Simulation summary

Au2 Sc1 [I4/mmm, tetragonal] by MS2 -> lattice constant a 3.513 Å, lattice constant c 8.718 Å [lab value: a = 3.508, c = 8.725 Å (MoSi2 type)]
Eu1 Ge1 K2 Se5 [P2_1/c, monoclinic] by AM05 -> lattice constant a 11.816 Å, lattice constant b 9.949 Å, lattice constant c 8.805 Å, cell angle β 89.79 degrees